With r2SCAN+rVV10, we obtain for monoclinic Ca6TeSe5 (space group C2/m, No. 12) a rms displacement along one axis at 0 K (Ca) of 0.052 Å, a rms displacement along one axis at 0 K (Te) of 0.038 Å and a rms displacement along one axis at 0 K (Se) of 0.043 Å.
With DFT (r2SCAN), we obtain for monoclinic VTi5C6 (space group C2/m, No. 12) a rms displacement along one axis at 0 K (Ti) of 0.035 Å, a rms displacement along one axis at 0 K (V) of 0.039 Å and a rms displacement along one axis at 0 K (C) of 0.050 Å.
Calculations on K2GeF6 (space group P-3m1) with DFT (r2SCAN) yield a rms displacement along one axis at 0 K (K) of 0.063 Å, a rms displacement along one axis at 0 K (Ge) of 0.041 Å and a rms displacement along one axis at 0 K (F) of 0.068 Å.
With r2SCAN+U, we obtain for orthorhombic NiLi2O2 (space group Immm, No. 71) a rms displacement along one axis at 0 K (Li) of 0.078 Å, a rms displacement along one axis at 0 K (Ni) of 0.038 Å and a rms displacement along one axis at 0 K (O) of 0.053 Å.
With r2SCAN+rVV10, we obtain for HgZnTe2 (space group I-42d) a rms displacement along one axis at 0 K (Hg) of 0.046 Å, a rms displacement along one axis at 0 K (Zn) of 0.051 Å and a rms displacement along one axis at 0 K (Te) of 0.041 Å.
Calculations on C1b PtMnSb with DFT (r2SCAN) yield a rms displacement along one axis at 0 K (Mn) of 0.045 Å, a rms displacement along one axis at 0 K (Pt) of 0.032 Å and a rms displacement along one axis at 0 K (Sb) of 0.034 Å.
Calculations on monoclinic Mo2InCuO8 (space group C2/c, No. 15) with DFT (r2SCAN) yield a rms displacement along one axis at 0 K (Cu) of 0.047 Å, a rms displacement along one axis at 0 K (In) of 0.034 Å, a rms displacement along one axis at 0 K (Mo) of 0.033 Å and a rms displacement along one axis at 0 K (O) of 0.056 Å.
With DFT (r2SCAN), we obtain for tetragonal CuBiOS (space group P4/nmm, No. 129) a rms displacement along one axis at 0 K (Bi) of 0.034 Å, a rms displacement along one axis at 0 K (Cu) of 0.058 Å, a rms displacement along one axis at 0 K (O) of 0.057 Å and a rms displacement along one axis at 0 K (S) of 0.054 Å.
With DFT (r2SCAN), we obtain for Zr3O (space group R32) a rms displacement along one axis at 0 K (Zr) of 0.035 Å and a rms displacement along one axis at 0 K (O) of 0.053 Å.
Calculations on trigonal Mo2C (space group P-3m1, No. 164) with DFT (r2SCAN) yield a rms displacement along one axis at 0 K (Mo) of 0.031 Å and a rms displacement along one axis at 0 K (C) of 0.051 Å.
Calculations on rhombohedral LuLaO3 (space group R-3, No. 148) with DFT (r2SCAN) yield a rms displacement along one axis at 0 K (La) of 0.034 Å, a rms displacement along one axis at 0 K (Lu) of 0.030 Å and a rms displacement along one axis at 0 K (O) of 0.059 Å.
With DFT (r2SCAN), we obtain for tetragonal Ga4Ba (space group I4/mmm, No. 139) a rms displacement along one axis at 0 K (Ba) of 0.039 Å and a rms displacement along one axis at 0 K (Ga) of 0.047 Å.
With DFT (r2SCAN), we obtain for orthorhombic PN2H (space group P212121, No. 19) a rms displacement along one axis at 0 K (P) of 0.039 Å, a rms displacement along one axis at 0 K (N) of 0.054 Å and a rms displacement along one axis at 0 K (H) of 0.141 Å.
Calculations on In2TiO5 (space group Pnma) with DFT (r2SCAN) yield a rms displacement along one axis at 0 K (In) of 0.034 Å, a rms displacement along one axis at 0 K (Ti) of 0.038 Å and a rms displacement along one axis at 0 K (O) of 0.056 Å.
Calculations on MoZn6 (space group Fm-3m) with DFT (r2SCAN) yield a rms displacement along one axis at 0 K (Mo) of 0.032 Å and a rms displacement along one axis at 0 K (Zn) of 0.046 Å.
Calculations on trigonal TiSr3Ge2O9 (space group P-3m1, No. 164) with DFT (r2SCAN) yield a rms displacement along one axis at 0 K (Sr) of 0.038 Å, a rms displacement along one axis at 0 K (Ti) of 0.036 Å, a rms displacement along one axis at 0 K (Ge) of 0.032 Å and a rms displacement along one axis at 0 K (O) of 0.056 Å.
With DFT (r2SCAN), we obtain for hexagonal SnSrSi3O9 (space group P-6c2, No. 188) a rms displacement along one axis at 0 K (Sr) of 0.046 Å, a rms displacement along one axis at 0 K (Sn) of 0.031 Å, a rms displacement along one axis at 0 K (Si) of 0.040 Å and a rms displacement along one axis at 0 K (O) of 0.057 Å.
With DFT (r2SCAN), we obtain for TiW3 (space group P4/mmm) a rms displacement along one axis at 0 K (Ti) of 0.038 Å and a rms displacement along one axis at 0 K (W) of 0.026 Å.
Calculations on orthorhombic CsP4N7 (space group Pnma, No. 62) with DFT (r2SCAN) yield a rms displacement along one axis at 0 K (Cs) of 0.038 Å, a rms displacement along one axis at 0 K (P) of 0.037 Å and a rms displacement along one axis at 0 K (N) of 0.052 Å.
With r2SCAN+rVV10, we obtain for Y2MnSe4 (space group Fd-3m) a rms displacement along one axis at 0 K (Y) of 0.042 Å, a rms displacement along one axis at 0 K (Mn) of 0.050 Å and a rms displacement along one axis at 0 K (Se) of 0.044 Å.
Calculations on In3O2F5 (space group Pnma) with DFT (r2SCAN) yield a rms displacement along one axis at 0 K (In) of 0.033 Å, a rms displacement along one axis at 0 K (O) of 0.052 Å and a rms displacement along one axis at 0 K (F) of 0.061 Å.
Calculations on orthorhombic SiAs2 (space group Pbam) with r2SCAN+rVV10 yield a rms displacement along one axis at 0 K (Si) of 0.050 Å and a rms displacement along one axis at 0 K (As) of 0.044 Å.
Calculations on cassiterite (SnO2) with DFT (r2SCAN) yield a rms displacement along one axis at 0 K (Sn) of 0.029 Å and a rms displacement along one axis at 0 K (O) of 0.053 Å.
With DFT (r2SCAN), we obtain for cubic AlIrRuHf (space group F-43m, No. 216) a rms displacement along one axis at 0 K (Hf) of 0.026 Å, a rms displacement along one axis at 0 K (Ru) of 0.030 Å, a rms displacement along one axis at 0 K (Ir) of 0.026 Å and a rms displacement along one axis at 0 K (Al) of 0.048 Å.